First-principles data

short-circuited Pt(111)/Hf0.5Zr0.5O2(111)/Pt(111) capacitor with the film in the ferroelectric Pca2_1 phase, 6 cation planes thick, ordered alloy, fcc Pt strained to fit the film, abrupt single-domain model, polarization counted from cubic fluorite, polarized from bottom to top, with one O vacancy just above cation plane 5 from the bottom (by its place in the cubic fluorite), on a site that is threefold in the bulk, one per 45 Å², neutral cell, planes counted from the interface that the polarization points away from
functional: r2SCAN+rVV10
remark: not checked against measurements; an electrode reconstructed; the vacancy moved to another sort of site, and these values are for that one
plane-resolved DOS at E = EF in cation plane no. 1: 0.029 per eV per cation
plane-resolved DOS at E = EF in cation plane no. 2: 0.0019 per eV per cation
plane-resolved DOS at E = EF in cation plane no. 3: 0.00011 per eV per cation
plane-resolved DOS at E = EF in cation plane no. 4: 0.00015 per eV per cation
plane-resolved DOS at E = EF in cation plane no. 5: 0.0027 per eV per cation
plane-resolved DOS at E = EF in cation plane no. 6: 0.048 per eV per cation